Computed values

crystal, space group, system, method, remark, result
Ba6PtAu2Zn, "R3, No. 146", "neutral native platinum interstitial, 30-atom cell", r2SCAN+SOC, -, DOS within ~0.4 eV of EF 0.723 states/eV per atom
Mg2RuGa, "P63/mmc, No. 194", "(10-10) slab, 11.2 Å film", HSE06, -, computed bandgap 0.00 eV
AgInTe2, "P-4m2, No. 115", "neutral tellurium-site vacancy, 32-atom cell, from the pure elements", r²SCAN, -, formation energy E_f 2.15 eV
Eu2PI, R-3m, "(11-20) surface, 4.3 Å film", HISS, doubtful: this k-mesh is coarse for a metal, ionisation energy 3.85 eV
ilmenite-type CaSnO3, -, "rhenium on the tin site, 1 in 8", PBEsol, -, net spin magnetic moment per cell 3 Bohr magnetons; largest atomic spin magnetic moment 1.578 Bohr magnetons
Ca2RhIn3, "R-3m, No. 166", "titanium on the calcium site, 1 in 8", PBEsol, doubtful, net spin magnetic moment per cell 1.138 Bohr magnetons
NbGe, P213, "(001) surface, 7.6 Å film", r²SCAN, -, surface energy per unit area 1.78 J/m^2
Mg2HfZrRh4, "P4/mmm, No. 123", "titanium on the hafnium site, 1 in 4", r²SCAN, -, DOS within ~0.4 eV of EF 0.284 states/eV per atom
CsKS, P4/nmm, "neutral Cs vacancy, 24-atom cell, from the pure elements", HSE06, doubtful: it includes the strain energy of another functional's geometry, formation energy E_f 3.15 eV
Cs2AgNbS4, "Fddd, No. 70", "(010) slab, 14.1 Å film", r²SCAN, -, surface energy per unit area 0.22 J/m^2
NbW3, Fm-3m, "neutral Nb-on-W antisite (next to 4 Nb and 4 W), 32-atom cell", r²SCAN, -, average outward displacement of the defect's nearest neighbors 0.016 angstrom; max. displacement of host atoms 0.019 angstrom
Hf3TaSe8, -, "neutral tantalum-on-hafnium antisite defect (site 2 of 2) in a sheet, 36-atom cell", HSE06, -, WF 5.04 eV
Ti6AlInO2, "Amm2, No. 38", -, SevenNet-0 (machine-learned potential), -, transverse wave speed cT in a polycrystalline solid 2.864 km/s; Debye temperature ΘD from the average sound velocity 391.8 K
FeAl3Si2, "Pbcn, No. 60", -, LDA, "doubtful: the average over energy may be far from the value at the Fermi level itself, and can even change the other way", DOS within ~0.4 eV of EF 0.254 states/eV per atom
Hf4Nb2Al3C3, "C2/c, No. 15", -, vdW-DF-cx, doubtful: it includes the strain energy of another functional's geometry, formation energy from the elements -0.73 eV atom⁻¹
YVO4, "I41/amd, No. 141", "bromine on the oxygen site, 1 in 24", PBEsol+U, -, computed ε(lowest unoccupied) − ε(highest occupied) 1.482 eV
Mg2ScWO6, "R3, No. 146", -, r²SCAN, -, DOS within ~0.4 eV of EF 0.554 states/eV per atom
Sr2PdGa3, P-6m2, "neutral Ga-on-Pd antisite, 24-atom cell", r²SCAN, -, DOS within ~0.4 eV of EF 0.539 states/eV per atom
ZrTiWSi2, "Cmmm, No. 65", -, OFR2, -, DOS within ~0.4 eV of EF 0.415 states/eV per atom; mixing energy relative to Ti2WSi2 and Zr2WSi2 in the P4/mbm structure 24.48 meV atom⁻¹
LaBrI2, "P21/m, No. 11", "(010) slab, 11.4 Å film", vdW-DF2, -, conduction band minimum below the vacuum level 4.28 eV
La2Ru2Al, "Immm, No. 71", "(100) slab, 8.0 Å film", HSE06, -, WF 3.11 eV
A15 V3Si, Pm-3n, "As substituting for Si, 1 in 8", MS-PBEl, -, DOS within ~0.4 eV of EF 1.174 states/eV per atom
VO2, "P-1, No. 2", "(010) slab, 5.0 Å film", r²SCAN, -, magnetic moment 0.33 μB/atom
Ir3Cu4Al3, P2/m, "(100) surface, 11.3 Å film", PBEsol, -, DOS within ~0.2 eV of EF 0.459 states/eV per atom
BaAu2InSn, P4/nmm, -, r²SCAN, -, DOS within ~0.2 eV of EF 0.498 states/eV per atom
Ta2NiGe, "P21/m, No. 11", -, MACE-MPA-0 (machine-learned potential), -, formation energy from the elements -0.31 eV atom⁻¹
Ba3Sc2ZrO9, "P-3m1, No. 164", "neutral native oxygen interstitial, 30-atom cell, from the pure elements", MACE-MPA-0 (machine-learned potential), -, formation energy E_f 0.63 eV
ordered Hf0.5Zr0.5S2, "P2/m, No. 10", -, TPSSh, "doubtful: the step to a band edge, which was taken from another method's bands, may not hold here", computed bandgap 1.59 eV
pyrochlore Mn2Sb2O7, -, -, PBEsol+DMFT, not the ground state, largest screened d-shell local moment in the paramagnetic phase 4.897 Bohr magnetons; maximum short-time (τ = 0) d-shell moment 4.907 Bohr magnetons
Co4Pt3Pd2Ni, "P4/mmm, No. 123", -, PBEsol, -, formation energy from the elements -0.02 eV atom⁻¹
HfZrS2Te2, "C2/m, No. 12", -, LDA, -, computed bandgap 0.00 eV
ordered In0.875Ga0.125Se, "Cm, No. 8", -, HSE06+D3(BJ), -, computed Eg^dir 1.196 eV; orientationally averaged effective hole mass (harmonic average) 0.259 m_e